DFT results

In₃Ga₃N₄As₂ (P3m1), cobalt substituting for gallium (site 2 of 3), 1-in-9 replacement | DFT (PBEsol) | ΔE_sub: 1.82 eV
Y₄IrIn (F4̄3m), rhodium substituting for iridium, 1-in-4 replacement | HSE06 hybrid DFT | ΔE_sub: 0.01 eV
ordered Cd₀.₆₂₅Hg₀.₃₇₅S (P3m1), tellurium substituting for sulfur (site 3 of 8), 1-in-24 replacement | DFT (PBEsol) | ΔE_sub: 0.43 eV
Mo₃ReS₄Se₄ (P3m1), tellurium substituting for selenium (site 3 of 4), 1-in-12 replacement | optB88-vdW (remark: doubtful: it includes the strain energy of another functional's geometry) | ΔE_sub: 0.90 eV